GaLiSi in P6_3/mmc by DFT-HSE06 => crystal density 3.092 g/cm³, average nearest-neighbor distance ⟨dNN⟩ 2.588 Å, a-axis lattice constant 4.073 Å, unit-cell edge length c 7.833 Å, average of the 12 shortest interatomic distances from the Li site 3.060 Å
AlRu3 in Fm-3m, on the lattice of Fe3Al by DFT-r2SCAN => DOS near EF (about ±0.2 eV) 0.995 states/eV per atom, mean Fermi velocity ⟨vF⟩ 2.176 10⁵ m/s
PbBa2GeO6 in P2_1 by vdW-DF2 => mean atomic volume 19.8 Å³ per atom
LuBa2O3Br in P4/nmm by PBEsol+D3(BJ) (remark: doubtful: it includes the strain energy of another functional's geometry) => formation enthalpy -3.25 eV/atom